LAK gives orthorhombic TaWN2 (tantalum tungsten nitride) in Imm2, No. 44 a density of states within about 0.2 eV of the Fermi level of 0.343 states/eV per atom and a mean Fermi velocity of 5.416 10⁵ m/s.
GGA-PBE gives orthorhombic ordered Sc0.75Al0.25N in Cmmm, No. 65 (ε_[001] = +2%, uniaxial) an energy relative to the unstrained cell of 4.925 meV/atom and a uniaxial stress, positive in tension of 7.042 GPa.
GGA-PBEsol gives 10H-silicon carbide in P3m1, No. 156 (ε_[0001] = -2.4%, uniaxial) a mean transverse strain of 0.266 %.
GGA-PBEsol gives cubic aluminum fluoride ((001) in-plane biaxial strain of -1%) (remark: doubtful) a hole mass (harmonic mean over directions) of 2.571 m_e.
r²SCAN0 predicts that Cs2SnBr6 in Fm-3m (on the lattice of Cs2SnI6) has a computed band gap of 3.84 eV.
GGA-PBEsol gives monoclinic Co10Pt5Ni intermetallic in Pm, No. 6 a density of 13.98 g/cm³, a mean distance to the nearest neighbour of 2.473 Å, a lattice constant a of 4.457 Å, a lattice constant b of 5.214 Å, a lattice constant c of 8.298 Å and a β of the conventional cell of 90.00 °.
AM05+U gives monoclinic Cu2InAlO4 (copper indium aluminum oxide) in C2/m, No. 12 a computed band gap of 1.43 eV.
GGA-PBE gives GeSiO4 in Cc (-1.6% biaxial strain in the (001) plane) a lattice constant a of 5.050 Å, a lattice constant b of 8.730 Å, a lattice constant c of 8.559 Å, a density of 2.901 g/cm³, a mean distance to the nearest neighbour of 1.650 Å and a shortest distance from Si to its first shell of neighbours of 1.622 Å.
GGA-PBEsol predicts that orthorhombic tantalum pentoxide in Cmmm, No. 65 has a hole mass (harmonic mean over directions) of 2.165 m_e.
SevenNet-0 (machine-learned potential) predicts that rhombohedral lithium scandium tetrafluoride in R-3m, No. 166 (remark: without LO-TO splitting) has a highest zone-center phonon frequency of 470 cm-1.
LAK predicts that beta-Si3N4 in P63/m (started as P63) has an energy relative to the P63/m structure of -0.01 meV/atom.
r²SCAN predicts that cubic Nb4GeC3 in P-43m, No. 215 has a density of states within about 0.2 eV of the Fermi level of 0.417 states/eV per atom, a shear modulus (Hill average) of 14.42 GPa, a Young's modulus (Hill average) of 42.06 GPa, an elastic constant C11 of 232.2 GPa, an elastic constant C12 of 134.2 GPa and an elastic constant C44 of 4.26 GPa.
GW (G0W0@PBE) gives GaAlN2 in R-3m a computed smallest direct gap of 4.191 eV.
RPBE gives a sheet of GeSb2Te4 (+1% uniaxial strain along a shortest lattice vector) an electron affinity of 3.87 eV.
PET-OMAD-S (machine-learned potential) predicts that ScZnAlO4 in R3m (+2% biaxial strain in the (0001) plane, other dimensions held) (remark: without LO-TO splitting) has a highest zone-center phonon frequency of 663 cm-1.
rev-vdW-DF2 predicts that orthorhombic CoNiO4 (cobalt nickel oxide) in Amm2, No. 38 has a volume of 9.0 Å³/atom.
SCAN gives monoclinic In3AlPAs3 in Pm, No. 6 a computed smallest direct gap of 0.697 eV.
PBE+U predicts that tetragonal Rb2V4O9 (rubidium vanadium oxide) in P42/m, No. 84 has a largest spin moment on one atom of 1.070 μB.
GGA-PBEsol gives SnSiO4 in C2 (+0.8% uniaxial strain along [010]) a lattice constant a of 5.241 Å, a lattice constant b of 9.385 Å, a lattice constant c of 8.874 Å, a density of 3.208 g/cm³, a mean distance to the nearest neighbour of 1.700 Å and a shortest distance from Sn to its first shell of neighbours of 1.917 Å.
MACE-MPA-0 (machine-learned potential) gives orthorhombic InGa2Al2Sb5 (indium gallium aluminum antimonide) in Imm2, No. 44 (at a pressure of 4 GPa) a volume of 28.9 Å³/atom.
rev-vdW-DF2 gives orthorhombic TiF2Cl2 in Cmmm, No. 65 ((010) in-plane biaxial strain of +0.5%) (remark: doubtful) a mean electron effective mass of 1.49 m_e.
GGA-PBEsol gives orthorhombic ordered Mg0.75Zn0.25F2 in Immm, No. 71 a computed band gap of 5.36 eV.
PET-OMAD-S (machine-learned potential) gives Y2ScNbO7 in Cm (+2.4% biaxial strain in the (010) plane, other dimensions held) an energy relative to the unstrained cell of 15.16 meV/atom and a mean in-plane stress, positive in tension of 6.186 GPa.
PBE+D3(BJ) predicts that InGaSeTe in P-6m2 has a formation energy of -0.35 eV/atom.
HSE06@PBE gives monoclinic ordered Ge0.5Si2.5N4 in Pm, No. 6 (ε_[100] = -1%, uniaxial) a computed smallest direct gap of 5.626 eV.
r²SCAN predicts that LaBiAl2O6 in I-42m (-0.5% uniaxial strain along [001]) has a computed smallest direct gap of 3.109 eV.
PBE+U gives Tl2CrF5 in Cmcm a formation energy of -2.58 eV/atom.
GGA-PBEsol predicts that monoclinic MgYGaSnN4 in Pm, No. 6 has a hole mass (harmonic mean over directions) of 2.409 m_e, a shear modulus (Hill average) of 44.34 GPa and a Young's modulus (Hill average) of 119.4 GPa.
LDA gives rhombohedral In2SbBi in R3m, No. 160 ((0001) in-plane biaxial strain of +1.6%) an energy relative to the unstrained cell of 3.762 meV/atom and a mean in-plane stress, positive in tension of 1.252 GPa.
GGA-PBEsol gives trigonal Ag2InScO4 (silver indium scandium oxide) in P-3m1, No. 164 a static dielectric constant of 11.3.
GGA-PBE predicts that trigonal In2AlP3 (indium aluminum phosphide) in P-3m1, No. 164 (P3m1 atomic arrangement with 33% mixed pairs) has a computed band gap of 0.00 eV.
vdW-DF2 predicts that Au4In7Sb in Amm2 (-3% uniaxial strain along [010]) (remark: doubtful) has a density of states within about 0.4 eV of the Fermi level of 0.316 states/eV per atom.